DFT (r2SCAN) run on trigonal Sn2InTe3(11-20) slab [P-3m1], 8.8 Å thin film finished: average nearest-neighbor distance = 2.935 angstrom, extent of the slab's atomic coordinates along the surface normal = 7.492 angstrom, minimum distance between any two atoms = 2.828 angstrom
DFT (r2SCAN) run on monoclinic RuLa6Te5 [C2/m] finished: mean atomic volume = 33.7 A^3/atom